DFT-HSE06 gives Mo_In-V_In in bixbyite diindium trioxide (charge +1, spin 1/2, on the In site with 6 O at a mean 2.18 Å and the In site with 6 O at a mean 2.19 Å, about C1 symmetry, nucleus: In with 6 O at 2.11 to 2.27 Å, 2.22 Å from the atom with the most spin) (remark: this charge is never the stable one; the isotropic part lacks core polarization) a principal ¹¹⁵In hyperfine value (smallest in size) of -69.8 MHz, a principal ¹¹⁵In hyperfine value (middle in size) of -71.4 MHz and a principal ¹¹⁵In hyperfine value (largest in size) of -78.3 MHz. DFT-HSE06 predicts that W_Ga in indium gallium zinc oxide (InGaZnO₄) (space group P2/m, No. 10) (Ga and Zn ordered in rows, charge +2, spin 1/2, about Cs symmetry, nucleus: In with 6 O at 2.12 to 2.29 Å, 3.69 Å from the atom with the most spin, mean of 2 alike) (remark: sensitive to the k-mesh; the isotropic part lacks core polarization) has a principal ¹¹⁵In hyperfine value (smallest in size) of 35.6 MHz, a principal ¹¹⁵In hyperfine value (middle in size) of 35.8 MHz and a principal ¹¹⁵In hyperfine value (largest in size) of 40.2 MHz. DFT-HSE06 predicts that Ag_Zn-In_Zn in zincite (zinc monoxide) (charge +1, spin 1/2, about C1 symmetry, nucleus: In with 4 O at 2.01 to 2.06 Å, part of the defect, 3.55 Å from the atom with the most spin) (remark: rough, as it's sensitive to the k-mesh; the isotropic part lacks core polarization) has a principal ¹¹⁵In hyperfine value (smallest in size) of -3.70 MHz, a principal ¹¹⁵In hyperfine value (middle in size) of -4.05 MHz and a principal ¹¹⁵In hyperfine value (largest in size) of -4.62 MHz. DFT-HSE06 gives O_P-Si_In in zinc-blende indium monophosphide (charge +1, spin 1/2, about Cs symmetry, nucleus: In with 4 P at 2.55 to 2.57 Å, 4.16 Å from the atom with the most spin, mean of 2 alike) (remark: this charge is never the stable one; the isotropic part lacks core polarization) a principal ¹¹⁵In hyperfine value (smallest in size) of 86.4 MHz, a principal ¹¹⁵In hyperfine value (middle in size) of 87.9 MHz and a principal ¹¹⁵In hyperfine value (largest in size) of 104 MHz. DFT-HSE06 predicts that In_Ge-S_Ge in diamond-cubic germanium (space group Fd3̄m, No. 227) (at the measured lattice, charge 0, spin 1/2, about C3v symmetry, nucleus: In with 3 Ge at 2.56 Å and 1 S at 2.65 Å, part of the defect, 4.03 Å from the atom with the most spin) (remark: the cell is far too small for this state; sensitive to the k-mesh; rough, as it's sensitive to the k-mesh; the isotropic part lacks core polarization) has a principal ¹¹⁵In hyperfine value (smallest in size) of 22.0 MHz, a principal ¹¹⁵In hyperfine value (middle in size) of 22.0 MHz and a principal ¹¹⁵In hyperfine value (largest in size) of 27.6 MHz.